Computed values

Crystal, System, Theory, Remark, r(N···H) of the scissile bond in the transition structure [Å], "Magnitude of the imaginary vibrational wavenumber at the saddle point, slab kept rigid [1/cm]", "q_ads(TS), net Bader charge [e]", ΔE_ZPE‡ for the forward reaction [eV]
reaction Hf(NH3)CpCl2* → Hf(NH2)CpCl2* + H* on Hf/N-terminated HfN(100), -, rev-vdW-DF2, "the barrier may be too low, as DFT didn't follow the whole path", 1.34, 1284, -0.64, -0.18
dissociation of adsorbed N2H4 into adsorbed NH2NH and H on Ru(10-15) with 1.8 preadsorbed ethylbenzene molecules per nm², "1.69 nm² cell, PhEt: ethylbenzene", rev-vdW-DF2, -, 1.49, 1178, -0.20, -0.24